* InGaZnO4 (IGZO) in No. 10, W-on-In substitution, with its cations ordered, on the In site with 6 O neighbours at a mean 2.19 Å, net spin 0 μB at charge +3 and 1 μB at charge +2: r2SCAN + one-dimensional multiphonon theory with HSE06 coupling (remark: other routes probably dominate; the repulsion is overstated; such values missed their lab check badly, and real capture can be far faster) direct NMP hole capture cross section, 300 K, charge state +2 3.1e-22 cm²
* diamond cubic silicon in No. 227, substitutional Mn, net spin 2 μB at charge +1 and 3 μB at charge 0: HISS + one-dimensional multiphonon theory with HSE06 coupling (remark: may be a broken-symmetry spin state; the carrier changes its orbital on the way; from an extrapolated curve; such values missed their lab check badly, and real capture can be far faster) direct NMP hole capture cross section, 300 K, charge state 0 1.7e-16 cm²
* baddeleyite-type hafnium oxide, H interstitial paired with a Zr-on-Hf substitution, net spin 1 μB at charge 0 and 0 μB at charge -1, in a metastable form at charge 0: HSE06 + one-dimensional multiphonon theory (remark: one charge is never the lowest (negative U); depends on where the coupling is taken; such values missed their lab check badly, and real capture can be far faster) direct non-radiative multiphonon capture cross-section for electrons at 300 K, defect initially in charge state 0 4.2e-17 cm², direct non-radiative multiphonon capture cross-section for electrons at 150 K, defect initially in charge state 0 1.7e-17 cm², direct non-radiative multiphonon capture cross-section for electrons at 450 K, defect initially in charge state 0 9.6e-17 cm², direct multiphonon electron capture coefficient at 300 K for the defect in charge state 0 3.9e-10 cm³/s, E_σ for electron capture near 300 K, initial charge state q = 0 0.05 eV
* wurtzite GaN in P63mc, Ge on Ga's site next to interstitial H, net spin 1 μB at charge +1 and 0 μB at charge 0, in a metastable form at charge 0: HISS + one-dimensional multiphonon theory with HSE06 coupling (remark: one charge is never the lowest (negative U); the pair isn't bound at some charges; near or past the s-wave limit, so it only shows fast capture; such values missed their lab check badly, and real capture can be far faster) direct non-radiative multiphonon capture cross-section for electrons at 300 K, defect initially in charge state +1 7.8e-13 cm²
* 4H-silicon carbide in No. 186, Sc-on-Si substitution, on the quasi-cubic site of Si, net spin 1 μB at charge 0 and 0 μB at charge -1: HSE06 + one-dimensional multiphonon theory (remark: from an extrapolated curve; near or past the s-wave limit, so it only shows fast capture; such values missed their lab check badly, and real capture can be far faster) direct NMP hole capture cross section, 300 K, charge state -1 1.6e-13 cm², direct NMP hole capture cross section, 150 K, charge state -1 3e-13 cm², direct NMP hole capture cross section, 450 K, charge state -1 1.1e-13 cm², direct multiphonon rate coefficient for hole capture at T = 300 K into the defect with initial charge q = -1 1.4e-06 cm³/s, local Arrhenius activation energy of the cross-section for capturing a hole at charge -1, near 300 K -0.02 eV
* beta-silicon nitride in No. 176, native Si interstitial, net spin 1 μB at charge -1 and 0 μB at charge -2: r2SCAN + one-dimensional multiphonon theory with HSE06 coupling (remark: other routes probably dominate; depends on where the coupling is taken; such values missed their lab check badly, and real capture can be far faster) direct non-radiative multiphonon capture cross-section for electrons at 300 K, defect initially in charge state -1 6.1e-20 cm²
* cubic indium oxide, Mo-on-In substitution, on the In site with 6 O neighbours at a mean 2.19 Å, net spin 0 μB at charge +3 and 1 μB at charge +2: HSE06 + one-dimensional multiphonon theory (remark: from an extrapolated curve; other routes probably dominate; such values missed their lab check badly, and real capture can be far faster) direct non-radiative multiphonon capture cross-section for electrons at 300 K, defect initially in charge state +3 3.4e-15 cm², direct non-radiative multiphonon capture cross-section for electrons at 150 K, defect initially in charge state +3 7.4e-15 cm², direct non-radiative multiphonon capture cross-section for electrons at 450 K, defect initially in charge state +3 2e-15 cm², direct multiphonon electron capture coefficient at 300 K for the defect in charge state +3 8.5e-08 cm³/s, E_σ for electron capture near 300 K, initial charge state q = +3 -0.03 eV